Formula & Case & Functional & Remark & Longest intra-adsorbate Zn-C bond length [Å] & Length of the C–C bond in the adsorbed state [Å] \\
\hline
Zn(C2H5)2 adsorbed on Ru(0001) precovered with 1.3 hfac per nm² & 1.59 nm² cell, hfac: hexafluoroacetylacetonate & rev-vdW-DF2 & an adsorbed state may be short-lived; it may split as it lands & 1.96 & 1.53 \\